DFT results

Crystal	Case	Functional	Remark	Reaction free energy at 25 °C [kJ mol⁻¹]
reaction of Nb(O)(OH)2(NHNb(O)(OH)2) with H2O2 in water to yield Nb(O)(OH)2(NH2) and Nb(O)(OH)2(OOH)	undissociated molecules at 1 mol/L in pure water, no explicit solvent	DLPNO-CCSD(T)/CBS//B3LYP-D4 plus ωB97M-V/SMD solvation	checked against only a few measurements	-61.1